Within rev-vdW-DF2, the surface reaction MoCl₅_ads → MoCl₄_ads + Cl_ads on Mo(110) with 5.3 × 10¹⁴ cm⁻² of preadsorbed H (periodic surface cell of 1.12 square nanometres) (remark: this method missed its lab check on clean surfaces' barriers; the clean surface's value is doubtful; further bonds break past the saddle) is found to have a ΔΔE_TS (covered − clean, each vs. gas phase) of -0.04 eV.
the reaction Ru(tmm)* → Ru(CH2C(CH)CH2)* + H* on Ru(0001) precovered with 11.8 O per nm² (1.02 nm² cell, tmm: trimethylenemethane) was studied in RPBE//rev-vdW-DF2 (remark: the layer rearranges into a higher form than its reference, and a lower one may exist; it binds differently on the clean surface), where its ΔΔE_TS (covered − clean, each vs. gas phase) equals 2.42 eV.